Calculated properties

crystal & space group & system & theory & remark & result \\
\hline
4H-SiC & - & defect pair of a C-on-Si antisite defect and F in an interstitial position, Si(h) site, total magnetization 1 μ_B (q = 0) and 0 μ_B (q = -1), metastable structure at q = -1 & HSE06 & one charge is never the lowest (negative U); the pair isn't bound at some charges; such values missed their lab check & Franck–Condon relaxation energy in charge state 0 after a vertical transition from charge state -1 0.92 eV; Huang-Rhys parameter for charge state 0, from the relaxed geometry of charge state -1 21; 1D effective phonon energy ħΩ, charge 0, 0/-1 CCD 41 meV; Franck–Condon relaxation energy in charge state -1 after a vertical transition from charge state 0 0.51 eV; Huang-Rhys parameter for charge state -1, from the relaxed geometry of charge state 0 12; 1D effective phonon energy ħΩ, charge -1, 0/-1 CCD 36 meV \\
TiSi$_{2}$ & Cmcm, #63 & unsupported 1.82-nm-thick nanosheet with (110) faces, made, 32-layer slab, Si-terminated on both sides, outermost Si–Si interlayer spacing 0.40 Å before relaxation, transport along [001] at 300 K & PBEsol on rescaled r²SCAN geometries & not checked against measurements & Sharvin conductance per unit width with E$_{F}$ shifted by -0.2 eV 5.31 G₀/nm; Sharvin conductance per unit width with E$_{F}$ shifted by -0.1 eV 5.44 G₀/nm; Sharvin conductance per unit width with E$_{F}$ shifted by +0.1 eV 6.99 G₀/nm; Sharvin conductance per unit width with E$_{F}$ shifted by +0.2 eV 6.91 G₀/nm \\
bare Pt(111) & - & ordered monolayer of the phosphonic acid C8H19O3P (R-PO(OH)2 → RPO3* + H2, R = octyl), 5 molecules per nm², 1 per cell & rev-vdW-DF2 & this kind of calculation missed its lab check; such tilts were far too large & tilt angle of the tails relative to the surface normal 34 ° \\
layered hexagonal (held flat) AlN with Ca on 8.33% of the cation sites and Hf on 8.33% of the cation sites & - & clamped to the wurtzite phase's (0001) plane at +3% biaxial strain, one quasi-random Al40Ca4Hf4N48 cell & r²SCAN+rVV10 & not checked against measurements & energy difference from the wurtzite film, E − E$_{film}$(wurtzite) 179.2 meV per formula unit \\
amorphous ZrF$_{4}$ & - & reaction Zr* + 4 F* + 4 Si(CH3)3(OCH3)(g) → Zr vacancy + Zr(OCH3)4(g) + 4 SiF(CH3)3(g) at a top Zr atom (originally bonded to 6 F), 1.39 nm² slab cell & ωB97M-V//r²SCAN+rVV10 & r2SCAN+rVV10 missed its lab check on which materials etch; one site of one small amorphous model & overall reaction energy per removed atom 2.75 eV \\
H-covered InP(001), 2×2 reconstructed & - & reaction SiH4(g) + H* → SiH3* + H2(g) (exchange with a surface group; the molecule's H atom bonds to the surface group's H atom, and the rest of the molecule stays on the surface) at a surface P atom, 1 H atom per dimer, A$_{cell}$ = 1.39 nm² & transition-state theory on HSE06-D3(BJ)//r²SCAN+rVV10 & not checked against measurements & log10 of the reaction rate per free site in s⁻¹ from the gas at 1 Torr and 400 °C -3.4; log10 of the reaction rate per free site in s⁻¹ from the gas at 1 Torr and 550 °C -2.0; log10 of the reaction rate per free site in s⁻¹ from the gas at 1 Torr and 700 °C -1.0; log10 of the rate coefficient in s⁻¹ for crossing the barrier out of the adsorbed state at 400 °C 2.7; log10 of the rate coefficient in s⁻¹ for crossing the barrier out of the adsorbed state at 550 °C 4.5; log10 of the rate coefficient in s⁻¹ for crossing the barrier out of the adsorbed state at 700 °C 5.7 \\
WC & P$\bar{6}$m2, #187 & Br interstitial migration, Br displacing C from its lattice site at rest, top saddle point for migration within (001), 3 C + 6 W neighbours, C host atoms off their ideal sites & r²SCAN & rough, from a coarse k-mesh & relaxation volume 21.7 Å^3 \\
adsorbate-free Ag(111) surface & - & ordered monolayer of the amine C12H27N (R-NH2 → RNH2*, R = dodecyl), 2-molecule cell, 5.56 molecules/nm² & BEEF-vdW on rev-vdW-DF2 geometries & not checked against measurements & Φ$_{bare}$ 4.65 eV \\
amorphous InGaZnO4 with 6.9 OH per nm² & - & band of the O-Zn stretch of Zn bonded to two O (mixed with the In-O stretch of O bonded to Ga, In and Zn; one mode per cell) at the reacting site after the step O-H* + O-ZnEt* → (O)2Zn* + C2H6 (earlier: ZnEt2 binds at O-H and loses Et as C2H6), 1.2 nm² cell & r²SCAN+rVV10 & not checked against measurements; one small patch, and a learned potential made the glass; the product may have lower forms & IR intensity per cell with the field normal to the surface 28 km/mol \\
hydroxylated α-Al$_{2}$O$_{3}$(0001) surface with 15.3 bridging OH groups per nm² & - & loss peak (mostly the O-H stretch of OH bonded to two Al) in the infrared difference spectrum (after less before, reacting groups only, field normal to the surface, 20 cm-1 line width) of the step O-SiMe3* + TiCl4 → O-TiCl3* + SiMe3Cl (earlier: SiMe3(NMe2) binds at O-H and loses NMe2 as HNMe2), 1.4 nm² per periodic cell & r²SCAN+rVV10 & not checked against measurements; the product may have lower forms & magnitude of the negative IR difference peak per cell, as the intensity of one line of equal height 5.1 km/mol \\
the reaction N2O* → N2* + O* on Rh(111) precovered with 1.9 (MeCp) per nm² & - & 1.57 nm² cell & RPBE//rev-vdW-DF2 & not checked against measurements & reaction energy E$_{rxn}$, non-interacting separate adsorbates -2.50 eV \\
a-HfAl$_{2}$O$_{5}$ & - & reaction Hf-O + H2 → Hf-H + H-O of one molecule with one Hf-O bond, representative Hf–O bond of 2 Å, attacked Hf 7-coordinated by O, leaving O bonded to 1 Al and 2 Hf at 103° and 121° to the bond, transition state & r²SCAN+rVV10 & a learned potential made the glass; the attacked bond doesn't fully break & q$_{Bader}$(attacked Hf) 2.60 e; Bader charge of the leaving oxygen -1.39 e; q$_{Bader}$(attacking H of the molecule) -0.54 e; partial charge (Bader) on the transferred H 0.50 e \\
one In atom on free-standing monolayer 1H-WSe2 with two neighbouring empty Se columns & - & - & RPBE on r²SCAN+rVV10 geometries & the same calculation in r2SCAN+rVV10 missed its lab check; the highest hop lies on one face, not in the crossing & energy change from an adatom on the pristine sheet to the transition state for crossing the sheet -0.29 eV \\
clean monoclinic HfO$_{2}$($\bar{1}$11) slab & - & surface Hf atom (bonded to 6 O, and to N of the adsorbate; 0.9 Å below the adsorbate-free surface's top heavy atom; one of 3 alike) beside the adsorbed product of the step Ta(NMe2)5 → Ta(NMe2)4* + NMe2*, coverage 0.76 × 10¹⁴ cm⁻² & r²SCAN ΔSCF on r²SCAN+rVV10 geometries & its lab check passed, but had no case like this; its calibration, in a metal, may not carry over; the product may have lower forms; less sure for a transition metal in a compound & Hf 4f7/2 binding energy (referenced to the vacuum level of the adsorbate-free surface, calibrated to one measured line) 21.54 eV \\
bare Si0.5Ge0.5(100), with buckled dimers (p(2×2)) & - & one impact of a neutral 5 eV H atom, incident along the normal, on a line that passes 0.80 Å from Ge at the top and 1.81 Å from Ge 1.5 Å below the top, slab at 0 K, at the moment of the greatest force on the projectile & PBEsol on r²SCAN geometries & not checked against measurements; one trajectory, not a mean & potential energy referenced to the undisturbed surface and a distant projectile 2.38 eV \\
adsorbed HN(CH$_{3}$)$_{2}$ on the Al-terminated ZrAl$_{3}$(110) slab in the D0₂₃ structure & - & - & r²SCAN+rVV10//rev-vdW-DF2 & the same calculation in rev-vdW-DF2 missed its lab check on binding energies & Gibbs adsorption energy within the harmonic approximation at 200 °C and 10 Pa -0.07 eV; Gibbs adsorption energy within the harmonic approximation at 300 °C and 10 Pa 0.18 eV; Gibbs adsorption energy within the harmonic approximation at 400 °C and 10 Pa 0.42 eV \\